* step MoCl$_{4}$* + H* → MoCl$_{3}$* + HCl* on tetragonal MoSi$_{2}$(110) terminated by Mo/Si: r2SCAN+rVV10//rev-vdW-DF2 (remark: the same calculation in rev-vdW-DF2 missed its lab check; the path's real top is probably higher; only an estimate, as no saddle converged) activation barrier from the separately adsorbed reactants 1.81 eV